At the DFT-HSE06 level, a defect pair of Mg on the Zn site and Ag on the Zn site in B4 ZnO (charge +1, spin 1, about C1 symmetry, nucleus: Zn with 4 O at 1.95 to 2.02 Å, 3.41 Å from the atom with the most spin) shows a ⁶⁷Zn quadrupolar coupling constant C_Q of 12.8 MHz, an asymmetry of the EFG tensor of 0.32, an atomic spin population (Voronoi partitioning) of 0.004 electrons, a l = 0 projected spin population in the atom's PAW sphere of -0.003 electrons, a p-orbital spin population in the atom's PAW sphere of -0.002 electrons and a d contribution to the site's PAW-sphere spin magnetisation of 0.010 electrons.
According to r2SCAN on HSE06 geometries, a defect pair of Zn on the Ga site and Si on the Ga site in beta-Ga₂O₃ (space group C2/m) (charge +1, spin 1/2, on the Ga site with 4 O at a mean 1.84 Å and the Ga site with 4 O at a mean 1.84 Å, about C1 symmetry, nucleus: Zn with 4 O at 1.88 to 2.02 Å, part of the defect, 2.02 Å from the atom with the most spin) has a ⁶⁷Zn quadrupolar coupling constant C_Q of -24.8 MHz and an atomic spin population (Voronoi partitioning) of 0.010 electrons.